{"formula": "amorphous Ga-Zn mixed oxide with a molar Ga-to-Zn ratio of 1:5", "case": "Zn atom (bonded to 4 O; 3.44 Å from the defect) at interstitial H (charge -1; as H on metal; nearest metals Zn at 1.6 Å, Zn at 1.7 Å, Zn at 3.2 Å, Zn at 3.2 Å and Zn at 3.2 Å)", "xc": "r2SCAN", "remark": "not checked against measurements; a learned potential made the glass; usually not the lowest form at this charge; without the cell's charged background, about 0.2 eV higher per unit of positive charge; with the core hole its sign may differ", "initial-state chemical shift of the Zn 1s binding energy from its mean in the defect-free film [eV]": -0.52, "initial-state Zn 1s core-level shift (CLS) from the same atom's binding energy in the pristine structure [eV]": -0.23}
{"formula": "Mo(110) with 3.6 I per nm² on its terrace", "case": "etch step *MoI3 + *I → MoI4(g) (the Mo is an adatom, and takes I from the terrace), 1.12 nm² cell", "xc": "r²SCAN+rVV10", "ΔZPE of the barrier [eV]": -0.01}
{"formula": "isolated system of one neutral rubidium atom and one neutral cadmium atom", "case": "lowest electronic state found, spin-unrestricted", "xc": "scalar-relativistic LDA", "remark": "unlike r2SCAN's", "net number of unpaired spins at a separation of 0.4 Å": 1}
{"formula": "reaction Hf(Cp)* → Hf* + (Cp)* on Hf/N-terminated HfN(100)", "xc": "rev-vdW-DF2", "remark": "the saddle has no imaginary mode on a rigid slab; close to its periodic image, so may depend on the cell's size; a much lower path may exist", "Hf-C bond length in the transition state (breaking bond) [Å]": 3.90, "total net Bader charge of the adsorbed species in the TS geometry [e]": -0.48, "zero-point energy contribution to the forward activation barrier [eV]": -0.06}
{"formula": "HfCl4 adsorbed on fluorinated anatase TiO2(001), with 4.7 terminal F per nm²", "case": "coverage 0.78 per nm², intact", "xc": "r²SCAN+rVV10", "remark": "the real surface's reconstruction is left out", "length of the shortest adsorbate-to-surface Cl-Ti bond [Å]": 2.41, "length of the shortest adsorbate-to-surface Hf-O bond [Å]": 2.10, "largest change in Hf-Cl bond length on adsorption [Å]": 0.324}
{"formula": "α-quartz SiO2", "case": "complex formed by F on the O site and H in an interstitial position (F_O–H_i), charge +1, spin 1/2, about C1 symmetry, nucleus: F with 2 Si at 1.73 to 1.79 Å, part of the defect, 3.77 Å from the atom with the most spin", "xc": "PBEsol on HSE06 geometries", "remark": "this charge is never the stable one; in a test radical the isotropic part was over 25% off the all-electron value", "isotropic part of the fluorine-19 hyperfine coupling [MHz]": 9.40, "b(¹⁹F) in A∥ = a + 2b [MHz]": 1.54}
{"formula": "gas-phase reaction Ge(dmap)2 + H2O → Ge(OH)(dmap) + Hdmap", "case": "dmap: 1-dimethylamino-2-propoxo", "xc": "transition-state theory on ωB97M(2)//PBE0-D3(BJ)", "remark": "not checked against measurements; the barrier from the reactants' complex may be much higher", "lg(k′/s⁻¹) at 200 °C and 100 Pa coreactant partial pressure, pseudo-first-order": -4.7, "lg(k′/s⁻¹) at 300 °C and 100 Pa coreactant partial pressure, pseudo-first-order": -3.6, "lg(k′/s⁻¹) at 400 °C and 100 Pa coreactant partial pressure, pseudo-first-order": -2.7}
{"formula": "H-covered Si(111) with one adatom bound to each topmost Si", "case": "etch step (*Si)Si(OH)3 + HF(g) → *SiH + SiF(OH)3(g) (HF breaking the last Si-Si back bond), 1.15 nm² cell", "xc": "r²SCAN+rVV10", "remark": "not checked against measurements", "E_ads of the reactant (negative if bound) [eV]": -0.58, "relative energy of the separated products (separated reactants = 0) [eV]": -1.31, "E(adsorbed products) − E(separated reactants) [eV]": -1.56, "desorption energy E_des of the volatile product [eV]": 0.24}